orthorhombic HfAuB [Cmcm] | r²SCAN | hafnium electric field gradient (Vzz): -5.48 ×10²¹ V/m² | (Vxx − Vyy)/Vzz at the Hf site: 0.11 | absolute value of the nuclear quadrupole coupling constant of hafnium: 446 MHz | highest nuclear quadrupole resonance frequency of hafnium: 95.5 MHz | gold electric field gradient (Vzz): -9.72 ×10²¹ V/m² | (Vxx − Vyy)/Vzz at the Au site: 0.39
CaLa2MgIr [P4/mmm] | r²SCAN | iridium electric field gradient (Vzz): -52.9 ×10²¹ V/m² | (Vxx − Vyy)/Vzz at the Ir site: 0.00 | absolute value of the nuclear quadrupole coupling constant of iridium: 1044 MHz | highest nuclear quadrupole resonance frequency of iridium: 522 MHz